At the rev-vdW-DF2 level, the reaction Rh(acac)3* → Rh(acac)2* + acac* on Rh(111) precovered with 5.7 CO per nm² (1.57 nm² cell, acac: acetylacetonate) (remark: this method missed its lab check on clean surfaces' barriers; the saddle has no imaginary mode on a rigid slab; DFT didn't follow the whole path; the clean surface's value is doubtful) shows a transition-state energy relative to that on the clean surface, both referenced to the gas phase of 0.59 eV.